DFT results

Crystal, Space group, System, Method, Remark, Result
orthorhombic AuCsMgTe2, #67, -, PET-OMat-S (machine-learned potential), -, mean atomic volume 37.6 Å3/atom
Cs2YbCl4, I4/mmm, +0.75% biaxial strain in the (001) plane, HSE06 hybrid DFT, -, lowest optical-branch frequency at the BZ center (negative for an imaginary mode) 29.41 cm^-1
orthorhombic Cd2HgS2Te, #44, -, Stillinger-Weber (force field), -, Hill shear modulus 27.39 GPa; polycrystalline Young's modulus (Hill) 70.42 GPa; Hill-averaged Poisson ratio 0.285; polycrystalline P-wave velocity 3.835 km s⁻¹; isotropic aggregate V_S 2.102 km s⁻¹; Debye characteristic temperature from elastic data 231.0 K
IrRh2P3I5Cl, Cm, -, r2SCAN+D3(BJ), -, formation energy from the elements -0.54 eV/atom
TaNb3Mn2, Fmm2, -, DFT (PBEsol), -, net spin moment 0.14 Bohr magnetons per atom
tetragonal AuBaSnZn2, #107, -, SevenNet-l3i5 (machine-learned potential), without LO-TO splitting, ω_max(Γ) 126 cm^-1
cubic GeIrMgRu, #216, -, DFT (PBEsol), -, lowest optical-branch frequency at the BZ center (negative for an imaginary mode) 153.3 cm^-1; electron-phonon coupling constant λ 0.145; electron MFP at 300 K 25.84 nm
tetragonal Ag4Mg3Ti, #123, -, DFT (PBEsol), -, compression modulus 83 GPa
α-arsenic(III) telluride, -, "biaxial ε_∥ = +1%, (001) plane", PET-MAD-S 1.6+D3(BJ) (machine-learned potential), -, strain energy per atom 0.751 meV atom⁻¹; mean in-plane stress σ_∥ (positive = tensile) 0.409 GPa
orthorhombic CdHfNa2Se2Te2, #42, -, DFT (PBEsol), doubtful, "orientationally averaged electronic relative permittivity ε_r,∞ 5.283; directionally averaged long-wavelength refractive index 2.298"
NbIrCo, P63/mmc, +1.2% uniaxial strain along [11-20], r2SCAN meta-GGA, -, unit-cell edge length a 4.229 Å; c-axis lattice parameter 5.333 Å; theoretical density 13.72 g/cm³; average distance from each atom to its closest neighbor 2.514 Å; minimum first-shell distance around Co 2.438 Å; distance from Co to its farthest first-shell neighbor 2.805 Å
tetragonal IrNiP2Y, #119, -, r2SCAN meta-GGA, -, formation energy from the elements -0.99 eV/atom
tetragonal Cu2I4Mn, #121, -, MACE-MPA-0 (machine-learned potential), -, Debye characteristic temperature from elastic data 141.0 K
Ga2Te3, I41md, +0.75% biaxial strain in the (001) plane, DFT-LDA, -, strain energy per atom 0.682 meV atom⁻¹; mean in-plane stress σ_∥ (positive = tensile) 0.470 GPa
AuInSSe, I212121, -, DFT (PBEsol), -, lowest optical-branch frequency at the BZ center (negative for an imaginary mode) -30.60 cm^-1
tetragonal AlScZr2, #123, -, DFT (PBEsol), -, electronic density of states near the Fermi level (within about 0.2 eV) 1.188 states/eV per atom; average Fermi velocity 2.398 10⁵ m/s; Hill shear modulus 39.39 GPa; polycrystalline Young's modulus (Hill) 102.9 GPa; elastic stiffness c11 132.8 GPa; elastic stiffness c12 64.06 GPa